First-principles data

| compound | symmetry | functional | electron occupation of the 5d subshell per lanthanum atom | occupied La 5d band center relative to the Fermi level [eV] | electron occupation of the 4f subshell per lanthanum atom | occupied La 4f band center relative to the Fermi level [eV] | electron occupation of the 3d subshell per nickel atom | occupied Ni 3d band center relative to the Fermi level [eV] |
|---|---|---|---|---|---|---|---|---|
| La2Ni3Ge5 | Ibam | DFT (r2SCAN) | 2.3 | -3.08 | 0.2 | -2.00 | 8.9 | -2.19 |